Calculated properties

Within r2SCAN+rVV10//rev-vdW-DF2, the reaction Ru(acac)2(CO)2* → Ru(acac)2(CO)* + CO* on Ru(0001) precovered with 3.8 NH per nm² (1.59 nm² cell, acac: acetylacetonate) (remark: the same calculation in rev-vdW-DF2 missed its lab check on clean surfaces' barriers) is found to have an activation energy (Ea) relative to the adsorbed reactant state of 0.11 eV and a change in apparent activation energy relative to the clean surface, both measured from the gas phase of 0.67 eV.
Within RPBE//rev-vdW-DF2, splitting of CHC(O)CC(CH)O* into co-products CHC(O)CCO* and CH* on the (100) face of iridium is found to have an activation energy (Ea) relative to the adsorbed reactant state of 0.84 eV.